Simulation summary

According to r2SCAN+rVV10 with spin–orbit coupling, single Ni adatom on a freestanding 1T-SnS2 monolayer (remark: such values missed their lab check) has a transition level above valence band (+2/+1) of -0.48 eV, a transition level below conduction band (+2/+1) of 2.44 eV, a transition level relative to the vacuum level (+2/+1) of -7.59 eV, a transition level above valence band (+1/0) of 0.88 eV, a transition level below conduction band (+1/0) of 1.08 eV and a transition level relative to the vacuum level (+1/0) of -6.23 eV.

According to DD-r2SCAN, the (O_N–H_i) defect complex in c-boron nitride (minimum-energy configuration at every charge state) (remark: the pair may not be bound; not checked against measurements) has a transition level above valence band (+2/0) of 2.91 eV, a pressure coefficient of the transition level's height above the valence band (+2/0) of -1 meV/GPa and a pressure coefficient of the transition level's depth below the conduction band (+2/0) of 5 meV/GPa.

According to HSE, interstitial Ta in monoclinic HfO2 [P21/c] (net spin 1 μB at charge +2 and 0 μB at charge +1) has a transition level above valence band (+2/+1) of 4.13 eV and a transition level below conduction band (+2/+1) of 1.59 eV.

According to r2SCAN with HSE06 band edges + a polaron self-interaction correction, F_O in rutile (titanium dioxide) (remark: the host's gap is unsure; this method missed its lab check) has a transition level above valence band (+1/0) of 3.26 eV and a transition level below conduction band (+1/0) of 0.12 eV.

At the DD-r2SCAN level, N_i in m-zirconia (minimum-energy configuration at every charge state) (remark: not checked against measurements) shows a transition level above valence band (+1/-1) of 2.88 eV, a pressure coefficient of the transition level's height above the valence band (+1/-1) of 17 meV/GPa and a pressure coefficient of the transition level's depth below the conduction band (+1/-1) of -15 meV/GPa.

At the r2SCAN+rVV10 with HSE06 band edges level, Br_S in 2H-molybdenum disulfide (remark: a charge may not be stable; this method missed its lab check) shows a transition level above valence band (0/-1) of 1.38 eV and a transition level below conduction band (0/-1) of 0.09 eV.

According to r²SCAN, the (Pt_Si–Zn_Si) defect complex in c-silicon (spin state with total moment 0 μB for defect charge 0 and 1 μB for defect charge -1) (remark: this method missed its lab check) has a transition level above valence band (0/-1) of 0.74 eV and a transition level below conduction band (0/-1) of 0.04 eV.

According to HSE, Ge_P in zinc-blende indium phosphide (remark: not checked against measurements) has a transition level above valence band (0/-1) of 0.38 eV and a transition level below conduction band (0/-1) of 1.04 eV. In experiments on InP (zincblende, F-43m), the defect level above the valence band is 210 meV (for Ge, deep acceptor) and the defect level above the valence band is 210 meV (for Ge, acceptor).